r²SCAN gives Sr2Ag6Sn (P-3m1) an ω$_{p}$ of 3.98 eV, an rms electron group velocity at E$_{F}$ of 6.02 ×10⁵ m/s, a ρ$_{0λ}$ product of 21.3 ×10⁻¹⁶ Ω m², a smallest principal plasma frequency of 3.79 eV, a largest intraband plasma frequency of 4.35 eV and a ρλ along the most favorable axis of 18.5 ×10⁻¹⁶ Ω m².